Calculated properties

Within r2SCAN+rVV10, NdHBr2 in P63/mmc, no. 194 is found to have an exfoliation energy of 13.2 meV/Å² and an exfoliation energy without the dispersion term of 2 meV/Å².
Within r2SCAN+rVV10, UC5O6N2H2 in C2/c, no. 15 is found to have an exfoliation energy of 13.15 meV/Å².
Within optB86b-vdW, Sn2O3 in P21/c is found to have an exfoliation energy of 24.6 meV/Å².
Within r2SCAN+rVV10, RbTlZrSe3 in P21/m, no. 11 is found to have an exfoliation energy of 25.5 meV/Å² and an exfoliation energy without the dispersion term of 9.6 meV/Å².
Within r2SCAN+D4, GeNb2Te4 in P21/c, no. 14 is found to have an exfoliation energy of 16.2 meV/Å² and an exfoliation energy without the dispersion term of 4.34 meV/Å².
La2NBr2 in R-3m, no. 166 was studied in r2SCAN+rVV10, where its exfoliation energy equals 15.0 meV/Å².
Within r2SCAN+D4, Sb3AsTe6 in Cm, no. 8 is found to have an exfoliation energy of 16.8 meV/Å².
Within r2SCAN+D4, Bi2GeTe4 in R-3m, no. 166 is found to have an exfoliation energy of 15.4 meV/Å².